Simulation summary

According to PBEsol+DMFT, NaCrSe2 [P-3m1] (at 3 GPa) has a largest paramagnetic-state d-shell local moment at long times of 3.162 Bohr magnetons and a largest instantaneous d-shell moment m_inst of 3.366 Bohr magnetons.

According to HSE06 hybrid DFT, BiGaAs2 [R3m] (remark: doubtful: it includes the strain energy of another functional's geometry) has a heat of formation of 0.0 eV/atom.

In experiments on NaH2PO4 (P21/c), the refractive index is 1.481 (at 589 nm, least principal value). At the HSE06+BSE level, orthorhombic NaH2PO4 [Fdd2] shows a binding energy of the first direct exciton of 1.425 eV, a lowest dipole-allowed exciton energy of 6.066 eV and a real part of the complex refractive index at 589 nm with excitonic effects of 1.592.

At the HSE06 hybrid DFT level, NbPt7 [Fm-3m] shows a DOS near E_F (about ±0.2 eV) of 0.724 states/eV per atom.

According to r2SCAN meta-GGA, Hg2Be2S3Te [Cm] has a mean Be-site bond distance (CN = 4) of 2.297 Å.

According to DFT-LDA, trigonal CdGaCsCl6 [P312] has a V/N of 29 Å³ per atom.

According to r2SCAN meta-GGA, hexagonal GaMnZrC [P-6m2] has a DOS near E_F (about ±0.2 eV) of 0.503 states/eV per atom, a spin polarisation near the Fermi level of 29.14 % and a maximum local spin moment of 2.862 Bohr magnetons.

At the r2SCAN meta-GGA level, cubic CdFe4Ta [F-43m] shows a net magnetic moment μ of 1.3 Bohr magnetons per atom.